Ag2Au3Ga [C2/c, monoclinic] by r2SCAN -> electrons per atom (filled shells, Ga 4p) 2.5, band centre from the Fermi level (filled shells, Ga 4p) -3.92 eV